First-principles data

[GW (G0W0 from r2SCAN)] thortveitite-type Y2Si2O7, substitutional Ru on the Si site, 1 out of 6: calculated largest spacing between adjacent energy levels near the Fermi level = 3.644 eV, calculated energy of the lowest unoccupied state relative to the highest occupied state = 3.644 eV
[DFT (r2SCAN)] Mg5Au6Ga (C2/m), neutral Ga-on-Mg antisite (next to 8 Au, 2 Ga and 4 Mg), 24-atom cell (remark: doubtful): density of electronic states g(E) within roughly 0.4 eV on either side of the Fermi level = 0.313 states/eV per atom
[BEEF-vdW] FeCo2Ni (R3m), (11-20) slab, 7.4 Å thick film: net spin moment = 1.7 μ_B/atom
[DFT (PBEsol)] KNaRu2O6 (C2/c), (001) slab, 6.8 Å thick film (remark: not the ground state): net spin moment = 0.1 μ_B/atom